## Ag2Te4O11 (P-1), (001) surface
band alignment (HSE06, as a correction to r2SCAN) results
barrier for electrons from InP by HSE06: 0.51 eV
barrier for holes from InP by HSE06: 1.04 eV
limiting barrier from InP by HSE06 at the most stable face: 0.51 eV

## Ca₁₁CdF₁₂O₁₂ (P1)
r2SCAN results
volume: 13.0 Å³ per atom

## NbSe₂ (niobium diselenide) (C2/m)
r2SCAN+rVV10 results
magnetic moment: 0.00 μB per atom

## Cu₂GeO₃ (Cc), Y dopant on a Ge site
the study of a defect (r2SCAN, against HSE06's band edges, with one trapped carrier's self-interaction removed) results
defect's formation energy in mid-gap, under the growth that favours it: 1.30 eV

## Hf₄N₅Ti(101̄10) slab (R3̄m)
RPBE results
adsorption energy of H by RPBE: -0.48 eV
adsorption energy of OH by RPBE: -1.72 eV
adsorption energy of H less that of OH by RPBE: 1.24 eV

## GeNiSb (P2₁/c)
r2SCAN+rVV10 results
volume: 17.8 Å³ per atom

## Ag₃InSr₄(001) slab (Pmm2)
BEEF-vdW, on RPBE's structures results
adsorption energy of COOH by BEEF-vdW: -1.58 eV
adsorption energy of COOH less that of HCOO by BEEF-vdW: 1.78 eV
adsorption energy of HCOO by BEEF-vdW: -3.36 eV

## CoIr (P-6m2), (0001) surface
r2SCAN results
remark: on the Co side of (0001), next to Co
energy of H2O's fragments side by side in r2SCAN: -1.59 eV

## Be₃Nb (R3̄m)
r2SCAN results
volume: 10.5 Å³ per atom

## tetragonal tungsten disilicide, dilute Sb impurity
r2SCAN results
heat of solution of Sb: 2.30 eV
heat of solution of Sb at saturation: 2.30 eV
change of volume by one atom of Sb: 9.4 Å³

## B₄Ta₃Zr (Pmm2)
r2SCAN results
shear modulus: 201 GPa
Young's modulus: 480 GPa

## CoScSn (Pnma), double counting: fixed, kelvin: 600
r2SCAN+DMFT at 600 K with a fixed double counting results
magnetic ions' share of the states at the poorer edge of the gap by DMFT, taken as 0 if there is no gap or a wide band sets it: 0.00 %

## Sc4TcGa (F-43m)
r2SCAN results
bulk modulus: 78 GPa

## Fe₈Ga (R3̄)
r2SCAN results
shear modulus: 77 GPa
Young's modulus: 199 GPa

## NPbTh(102) slab (P4/nmm)
r2SCAN results
surface energy: 0.84 J/m²

## ScMg2Ag (Fm-3m)
r2SCAN results
density: 4.25 g/cm³
energy above competing phases: 79 meV/atom
cohesive energy: 2.65 eV/atom
states at Fermi level: 0.40 per eV per atom

## scheelite-type zirconium germanate
a search for hops corrected in HSE06 (with a learned potential, which alone relaxed some or all structures) results
migration barrier for interstitial Cu along the easiest path, by HSE06: 0.768 eV

## MgN₅Zr₄ (I4/m), interstitial Al atom
r2SCAN results
binding energy of one added Al atom: -7.51 eV
voltage for one added Al atom: -2.50 V
volume that one added Al atom takes up: 17.1 Å³
change of the cell's net moment with one Al atom added: 0.00 μB

## rock-salt niobium(IV) carbide
r2SCAN results
density: 7.74 g/cm³
cohesive energy: 7.66 eV/atom
states at Fermi level: 0.35 per eV per atom
measured: density = 7.8 g/cm³ (face-centred cubic), cohesive energy = 1570 kJ/mol (B1)

## PrRbSe₃Zn(010) slab (Cmcm)
r2SCAN results
remark: 4f levels left out
ionization energy: 3.66 eV

## Bi4Ti3O12 (Cc)
r2SCAN results
density: 7.96 g/cm³
energy above competing phases: -14 meV/atom
cohesive energy: 5.30 eV/atom
measured: Bi4Ti3O12 (orthorhombic, Aea2): density = 7.85 g/cm³

## OF₂ (oxygen difluoride) (Aea2)
derived from HSE06, and from the study of self-trapping (r2SCAN+rVV10, with the carrier's self-interaction removed), with any spin-orbit correction results
theoretical band gap, with any spin-orbit shift, less the depth of the self-trapped hole's level: 5.18 eV

## AsCuGa₂Te₂ (I4̄m2)
r2SCAN results
shear modulus: 33 GPa
Young's modulus: 83 GPa

## PtTe(0001) slab (R3̄m)
RPBE results
adsorption energy of OH by RPBE: 1.03 eV
adsorption energy of OOH by RPBE: 4.31 eV
adsorption energy of OH less that of OOH by RPBE: -3.278 eV

## Hf4NbN5 (P-6m2), (10-11) surface
r2SCAN results
surface energy: 2.21 J/m²

## N₃ScZr₂ (Immm)
r2SCAN results
adsorption energy of H by r2SCAN: -0.25 eV

## B₆La₃Ru₈ (Fmmm)
PBEsol results
volume: 13.7 Å³ per atom

## Tl3PO4 (P63)
HSE06 results
theoretical least direct gap: 3.76 eV
density: 6.76 g/cm³

## Dy₂Ge₂In(201) slab (P4/mbm)
r2SCAN results
work function: 3.89 eV

## Ag₂BeSnTe₄ (I4̄2m)
HSE06+D3 results
magnetic moment: 0.00 μB per atom

## Al₂InP₃(010) slab (Cc)
r2SCAN+rVV10 results
semilocal electron affinity: 3.87 eV
semilocal ionisation energy: 5.77 eV

## As₂BaCuMn (I4̄m2)
r2SCAN results
formation energy: -0.80 eV per atom